Computed values

Calculations on a H interstitial in Sc2YN3 in P-3m1 with HSE06 yield an E(+/0) - E_VBM of 0.91 eV and an E_CBM - E(+/0) of 0.00 eV.
With HSE06, we obtain for the H vacancy in AlLiK2H6 in R-3m (site multiplicity 18, Wyckoff letter h, frac. coords 0.14 0.86 0.46) an E(+/0) - E_VBM of 2.56 eV, an E_CBM - E(+/0) of 1.13 eV, an E(0/-) - E_VBM of 3.62 eV and an E_CBM - E(0/-) of 0.07 eV.
With HSE06, we obtain for Cu vacancy in SrCuSF in P4/nmm an E(0/-) - E_VBM of 0.14 eV and an E_CBM - E(0/-) of 2.73 eV.
With r²SCAN, we obtain for a (20-1)-oriented VMg2N3 surface in C2/c (outermost layer VMg2N3, subsurface VMg2N3, from the bulk band edges) an ionization potential (IP) of 4.49 eV.
Calculations on the Ca vacancy in ordered Sr0.5Ca0.5O in I4_1/amd with HSE06 yield an E(-/2-) - E_VBM of 0.83 eV and an E_CBM - E(-/2-) of 4.18 eV.
Calculations on Be on Ga's site next to a vacancy of Sb in zinc-blende GaSb in F-43m with HSE06 (remark: shallow levels aren't counted) yield a highest stable charge state q_max of 2 e.
With DD-RSH-CAM, we obtain for the Cu vacancy in wurtzite-stannite copper cadmium germanium sulfide in Pmn2_1 an E(0/-) - E_VBM of 0.09 eV and an E_CBM - E(0/-) of 2.14 eV.
Calculations on C_i diffusion in zinc blende ZnTe (doubly negative) with r²SCAN (remark: this method missed its lab check) yield a three-dimensional diffusion barrier of 0.91 eV.
Calculations on a (01-1)-oriented ordered Sb2Se2.25S0.75 surface in P-1 (outermost layer 2 Se, subsurface 2 Se) with r2SCAN+rVV10 yield a change in distance of the outermost Se atoms from the slab midplane on relaxation of -0.18 Å.
Calculations on a Ta interstitial in barium metatantalate in P-31m with r2SCAN with HSE06 band edges yield an E(5+/4+) - E_VBM of 3.29 eV, an E_CBM - E(5+/4+) of 2.65 eV, an E(4+/3+) - E_VBM of 3.45 eV, an E_CBM - E(4+/3+) of 2.48 eV, an E(3+/2+) - E_VBM of 3.90 eV and an E_CBM - E(3+/2+) of 2.03 eV.
With r²SCAN, we obtain for a defect pair of antisite Zn on the Ga sublattice and the O vacancy in IGZO in P2/m (ordered alloy phase) an E(+/-) - E_VBM of 1.95 eV.
With HSE06, we obtain for a (110)-oriented BeHg3S4 surface in I-42m (outermost layer HgBeS2, subsurface S, from the bulk band edges) an ionization potential (IP) of 6.28 eV.
Calculations on Ti on Ta's site in M'-YTaO4 in P2/c (in the growth that favours it most) with r2SCAN with HSE06 band edges (remark: further charges may be stable) yield a formation energy at the VBM for charge state +1 of 0.65 eV, a formation energy at the VBM for charge state 0 of 1.65 eV, a formation energy at the VBM for charge state -1 of 2.68 eV and a formation energy at the VBM for charge state -2 of 7.99 eV.
With HSE06, we obtain for a defect pair of a Mg-on-In substitution and a Mo-on-In substitution in cubic indium oxide (remark: shallow levels aren't counted) a highest stable charge state q_max of 2 e and a lowest stable net charge of 1 e.
With r2SCAN+rVV10, we obtain for a (0001)-oriented carbon surface in R-3m (outermost layer C, subsurface C) a surface energy σ of 0.17 J m-2. As measured, C (graphite, P63/mmc) has a surface energy of 0.11 J/m² ((0001) face, basal plane, approximate).
With r²SCAN, we obtain for the (110) surface of Y4CS2 in Cmmm (ending in S over 2 Y and, on the other side, ending in 2 Y over CS) a mean surface energy γ of 1.14 J m-2 and an average isotropic surface stress (positive = tensile) of 0.3 N/m.